DFT results

- a-InGaZnO$_{4}$ model prepared by cooling at 270 K/ps, O atom (neighbours Ga at 1.90 Å (which has 3 O), Zn at 1.98 Å (4 O), Zn at 2.02 Å (4 O), In at 2.15 Å (5 O); 2.28 Å from the defect) at an O vacancy (charge +1; the missing O was bonded to 1 In and 2 Ga; nearest metals Ga at 1.5 Å, Ga at 1.7 Å, In at 2.4 Å, In at 3.4 Å and In at 3.7 Å): HSE06 on r²SCAN geometries (remark: not checked against measurements; a learned potential made the glass; this form is never the stable one in HSE06) ¹⁷O isotropic hfcc -54.1 MHz, smallest-magnitude ¹⁷O A-tensor principal component -40.4 MHz, oxygen-17 principal hyperfine parameter A of intermediate magnitude -40.8 MHz, largest-magnitude principal value of the ¹⁷O hyperfine tensor -81.1 MHz
- amorphous InGaZnO_x (In/Ga/Zn molar ratio 1/3/6), O atom (neighbours Ga at 1.78 Å (which has 3 O), Ga at 1.79 Å (4 O), Zn at 2.25 Å (5 O); 2.64 Å from the defect) at an O vacancy (charge +1; the missing O was bonded to 1 Ga and 3 Zn; nearest metals Ga at 1.8 Å, Zn at 1.9 Å, Zn at 2.1 Å, Zn at 2.6 Å and Zn at 3.3 Å): LAK on r²SCAN geometries (remark: not checked against measurements; a learned potential made the glass; this form is never the stable one in HSE06) ¹⁷O isotropic hfcc -49.6 MHz, smallest-magnitude ¹⁷O A-tensor principal component -38.2 MHz, oxygen-17 principal hyperfine parameter A of intermediate magnitude -38.7 MHz, largest-magnitude principal value of the ¹⁷O hyperfine tensor -72.0 MHz
- amorphous GaZnO_x (Ga/Zn = 5/1), O atom (neighbours Ga at 1.81 Å (which has 3 O), Ga at 1.86 Å (4 O), Zn at 2.03 Å (3 O); 2.88 Å from the defect) at an O vacancy (charge +1; the missing O was bonded to 3 Ga; nearest metals Ga at 1.6 Å, Ga at 1.7 Å, Ga at 2.6 Å, Ga at 3.3 Å and Ga at 3.4 Å): LAK on r²SCAN geometries (remark: not checked against measurements; a learned potential made the glass; the structure isn't a minimum in HSE06; this form is never the stable one in HSE06) ¹⁷O isotropic hfcc -38.9 MHz, smallest-magnitude ¹⁷O A-tensor principal component -18.5 MHz, oxygen-17 principal hyperfine parameter A of intermediate magnitude -19.5 MHz, largest-magnitude principal value of the ¹⁷O hyperfine tensor -78.9 MHz
- amorphous InGaZnO_x (In/Ga/Zn molar ratio 1/3/2), O atom (neighbours Ga at 1.83 Å (which has 4 O), Ga at 1.87 Å (4 O), Zn at 2.02 Å (4 O); 1.45 Å from the defect) at an O vacancy (charge +1; the missing O was bonded to 2 Ga and 1 Zn; nearest metals Ga at 1.6 Å, Zn at 1.9 Å, Ga at 2.5 Å, Ga at 3.0 Å and In at 3.5 Å): LAK on r²SCAN geometries (remark: not checked against measurements; a learned potential made the glass; it may ionize in a larger cell; this form is never the stable one in HSE06) ¹⁷O isotropic hfcc -115 MHz, smallest-magnitude ¹⁷O A-tensor principal component -106 MHz, oxygen-17 principal hyperfine parameter A of intermediate magnitude -107 MHz, largest-magnitude principal value of the ¹⁷O hyperfine tensor -131 MHz